Simulation summary

| compound | symmetry | case | functional | remark | result |
|---|---|---|---|---|---|
| diamond cubic elemental silicon | Fd3̄m, no. 227 | C–Zn complex (CSi–ZnSi), μ_tot(q = 0) = 2 μB, μ_tot(q = -1) = 1 μB | DD-r²SCAN | the spin is unsure; such values missed their lab check | vertical emission energy for recombination of a conduction band electron with the defect in charge state 0 0.67 eV; E_abs for electron photoemission to the conduction band from q = -1 (vertical) 0.94 eV; classical (Franck-Condon) emission energy for radiative hole capture at charge -1 0.21 eV; vertical photoionisation energy for hole release from charge state 0 0.48 eV |
| monoclinic hafnium(IV) oxide | - | P-on-O substitution (PO), at the O site with 3 Hf neighbors (average distance 2.08 Å), spin moment 0 μB in the +5 charge state and 1 μB in the +4 charge state, with the +4 charge state in a metastable structure | HSE06 | it has rearranged away from the named sites; one charge is never the lowest (negative U); such energies were too low in their lab check | vertical emission energy for recombination of a conduction band electron with the defect in charge state +5 1.33 eV; E_abs for electron photoemission to the conduction band from q = +4 (vertical) 5.16 eV |
| β-trisilicon tetranitride | - | Si vacancy (VSi), μ_tot(q = 0) = 2 μB, μ_tot(q = -1) = 1 μB | r²SCAN | such energies were too low in their lab check | vertical emission energy for recombination of a conduction band electron with the defect in charge state 0 3.75 eV; vertical photoionisation energy for hole release from charge state 0 1.24 eV |
| 4H-carborundum | - | H–H complex (Hᵢ–Hᵢ), μ_tot(q = -1) = 1 μB, μ_tot(q = -2) = 0 μB | HSE06 | one charge is never the lowest (negative U); the pair isn't bound at some charges; such energies were too low in their lab check | vertical emission energy for recombination of a conduction band electron with the defect in charge state -1 0.80 eV; E_abs for electron photoemission to the conduction band from q = -2 (vertical) 2.17 eV; classical (Franck-Condon) emission energy for radiative hole capture at charge -2 0.97 eV; vertical photoionisation energy for hole release from charge state -1 2.34 eV |
| zinc blende SiGe | - | Ge self-interstitial (Geᵢ), ordered alloy, total magnetic moment 0 μB for q = +2 and 1 μB for q = +1 | HSE06 | one charge is never the lowest (negative U); such energies were too low in their lab check | vertical emission energy for recombination of a conduction band electron with the defect in charge state +2 0.21 eV; E_abs for electron photoemission to the conduction band from q = +1 (vertical) 0.38 eV; classical (Franck-Condon) emission energy for radiative hole capture at charge +1 0.71 eV; vertical photoionisation energy for hole release from charge state +2 0.88 eV |
| wurtzite GaN | P63mc | interstitial Ni, net spin 1 μB at charge +1 and 0 μB at charge 0 | HISS | such values missed their lab check | vertical emission energy for recombination of a conduction band electron with the defect in charge state +1 0.28 eV; E_abs for electron photoemission to the conduction band from q = 0 (vertical) 2.13 eV; classical (Franck-Condon) emission energy for radiative hole capture at charge 0 1.92 eV; vertical photoionisation energy for hole release from charge state +1 3.78 eV |
| alpha-aluminum(III) oxide | R3̄c, no. 167 | Br-on-O substitution (BrO), μ_tot(q = +3) = 2 μB, μ_tot(q = +2) = 1 μB | r²SCAN | one charge is never the lowest (negative U); the spin is unsure; one charge would lose its carrier to a band; such energies were too low in their lab check | vertical emission energy for recombination of a conduction band electron with the defect in charge state +3 6.20 eV; vertical photoionisation energy for hole release from charge state +3 0.95 eV |
| baddeleyite (zirconium(IV) oxide) | - | Co-on-Zr substitution (CoZr), μ_tot(q = 0) = 5 μB, μ_tot(q = -1) = 4 μB | HISS | such values missed their lab check | vertical emission energy for recombination of a conduction band electron with the defect in charge state 0 3.19 eV; E_abs for electron photoemission to the conduction band from q = -1 (vertical) 6.09 eV |